Simulation summary

formula & system & theory & remark & result \\
\hline
a-InGaZnO (In:Ga:Zn = 1:1:2) with one O atom replaced by Cl & at an O site originally bonded to Zn at 1.94 Å, Zn at 2.00 Å, In at 2.12 Å, Ga at 2.14 Å, Fermi level at the conduction band minimum, against ½Cl2 and ½O2 & DD-PBE0 & a learned potential made the glass; not checked against measurements; one site in one model; includes a lasting rearrangement of the glass & charged-state formation energy (q = +1) 1.93 eV \\
SiH2Cl adsorbed on Ru/Si-terminated CsCl-type RuSi(110) precovered with 16.5 Ru per nm² & 0.97 nm² cell & RPBE//rev-vdW-DF2 & the same calculation in rev-vdW-DF2 missed its lab check on clean surfaces; the program warned about an electronic state; an adsorbed state may be short-lived & formation energy (gas-phase references: SiH$_4$, HCl, H$_2$) -1.84 eV; coverage-induced change in adsorption energy from the clean surface (positive if weaker) -0.33 eV \\
SiH$_3$(ads) on Si-terminated t-WSi$_2$(112) (W precoverage = 18.5 nm⁻²) & 1.24 nm² cell & optB88-vdW//rev-vdW-DF2 & the same calculation in rev-vdW-DF2 missed its lab check on clean surfaces; an adsorbed state may be short-lived; the layer is metastable & E$_f$ (vs. SiH$_4$(g), H$_2$(g)) -2.69 eV \\
atomic H adsorbed on Si-terminated NbSi2(10-12) precovered with 11.7 Si per nm² & 1.53 nm² cell & RPBE//rev-vdW-DF2 & the same calculation in rev-vdW-DF2 missed its lab check on clean surfaces; the layer has a lower arrangement that the search missed & formation energy relative to H$_2$(g) -0.43 eV; coverage-induced change in adsorption energy from the clean surface (positive if weaker) -0.12 eV \\
CH2OH adsorbed on Rh(111) precovered with 2.5 Me-amd per nm² & 1.57 nm² cell, Me-amd: N,N'-dimethylacetamidinate & r2SCAN+rVV10//rev-vdW-DF2 & the same calculation in rev-vdW-DF2 missed its lab check on clean surfaces; the slab's lower magnetic state isn't used & formation energy (gas-phase references: CH$_4$, H$_2$O, H$_2$) 0.87 eV \\
interstitial H near the Si$_2$N$_2$O/Si(001) interface & 1.0 Å into the Si from interface 1, bonded to 1 Si at charge +1, bonded to 1 Si at charge -1, Fermi level at the VBM of Si, against H2 molecules & HISS & one site in one model; its depth differs with its charge; not checked against measurements & ΔH$_f$ (q = -1) 2.42 eV \\
extra H atom at an interstitial site near the amorphous Y$_2$O$_3$/amorphous SiO$_2$ interface & 3.7 Å into the amorphous Y2O3 from interface 1, bonded to 1 O at charge +1, bonded to 3 Y at charge -1, Fermi level at the VBM of amorphous Y2O3, against H2 molecules & hybrid DFT (HSE06) & one site in one model; includes a wider rearrangement of the stack; the H stays a proton, with its electrons on the stack's own atoms; not checked against measurements & ΔH$_f$ (q = 0) 1.72 eV \\
V_O in amorphous In-Ga-Zn-O (In:Ga:Zn = 2:1:1 at. ratio) & mean over 3 sites with 2 In + 1 Ga around the O site, Fermi level at the conduction band minimum, against ½O2 & hybrid DFT (HSE06) & a learned potential made the glass; not checked against measurements & charged-state formation energy (q = +2) 3.41 eV \\